Formula & Symmetry & System & Functional & Result \\
\hline
Ga5AlP4As2 & Cm & - & DFT (PBEsol) & ΔH$_{f}$ -0.39 eV atom⁻¹ \\
WHfS2Te2 & P-6m2 & - & rev-vdW-DF2 & length of lattice vector a 3.522 Å; unit-cell parameter c 13.07 Å; density ρ 8.062 g/cc; average distance from each atom to its closest neighbor 2.651 Å; distance from hafnium to the closest atom in its first coordination shell 2.566 Å; longest Hf–X distance (X = first-shell neighbor) 2.566 Å \\
ordered Zr$_{0.25}$Ti$_{0.75}$Si & Pm & shear strain of +5.4% between the [100] and [010] directions & DFT (PBE) & calculated band gap 0.00 eV \\
Cr1 O5 P1 & P4/n & - & r2SCAN meta-GGA & magnetic moment per atom 0.14 μ_B/atom \\
Ba2ZrHfO6 & Fm-3m & - & SevenNet-l3i5 (machine-learned potential) & wavenumber of the lowest-lying optical phonon at the Brillouin zone centre (negative if imaginary) 46.50 1/cm \\
Ga5Sb4Bi & R3m & - & PET-OMat-S+D3(BJ) (machine-learned potential) & ΔH$_{f}$ -0.04 eV atom⁻¹ \\
Sc3Co2Ge3 & Cmcm & +2% biaxial strain in the (001) plane & DFT-LDA & density of states within about 0.4 eV of the Fermi energy 0.721 states/eV per atom \\
O6 Pb2 Sb1 V1 & Amm2 & - & AM05 & calculated band gap 1.43 eV \\